DFT results

Task: estimate the r2SCAN+rVV10 result for the etch step (*O)Si(OH)3 + H2O(g) → *OH + Si(OH)4(g) (H2O breaking the last Si-O back bond; once the site has reacted with 2 H2O) on amorphous SiO2 with 1.4 free OH per nm² (at the Si that starts bonded to O at 1.62, O at 1.63, O at 1.63 and O at 1.64 Å, whose 1.64 Å bond breaks, 1.45 nm² cell) (remark: one patch of a glass that a learned potential made; one site of one small amorphous model; the surface is metastable, as it has a lower form).
Answer: E$_{HOMO}$ of the reacted slab (E$_{vac}$ = 0, any gas product removed) -7.73 eV, slab LUMO energy vs. vacuum after reaction, with any gas-phase product removed -1.81 eV and shift in the out-of-plane dipole per cell relative to the pre-step surface (positive toward vacuum, after reaction and loss of any volatile product) 0.35 e Å